cubic wolfram in Im-3m, S interstitial, under 1 bar each of H2S and H2, if no compound forms by r²SCAN+rVV10 on rescaled r²SCAN geometries (remark: not checked against measurements) -> log₁₀ solubility of S (S/host atomic ratio) at 100 °C -86.2, log₁₀ solubility of S (S/host atomic ratio) at 400 °C -48.9, log₁₀ solubility of S (S/host atomic ratio) at 800 °C -31.5
cubic cobalt monoaluminide in Pm-3m, S interstitial, under 1 bar each of H2S and H2, if no compound forms by RPBE on rescaled r²SCAN geometries (remark: not checked against measurements; run without spin, though r2SCAN would give the crystal moments; the small cell strains the interstitial, raising its energy) -> log₁₀ solubility of S (S/host atomic ratio) at 100 °C -75.5, log₁₀ solubility of S (S/host atomic ratio) at 400 °C -42.8, log₁₀ solubility of S (S/host atomic ratio) at 800 °C -27.6
cubic ruthenium monoaluminide in Pm-3m, S interstitial, under 1 bar of S2, if no compound forms by PBEsol on rescaled r²SCAN geometries (remark: not checked against measurements) -> log₁₀ solubility of S (S/host atomic ratio) at 100 °C -31.0, log₁₀ solubility of S (S/host atomic ratio) at 400 °C -19.5, log₁₀ solubility of S (S/host atomic ratio) at 800 °C -14.1
Rh in Fm-3m, S trapped at a vacancy, vacancies in equilibrium, under 1 bar each of H2S and H2, if no compound forms by DFT-r2SCAN (remark: not checked against measurements) -> log₁₀ solubility of S (S/host atomic ratio) at 100 °C -16.7, log₁₀ solubility of S (S/host atomic ratio) at 400 °C -9.8, log₁₀ solubility of S (S/host atomic ratio) at 800 °C -6.4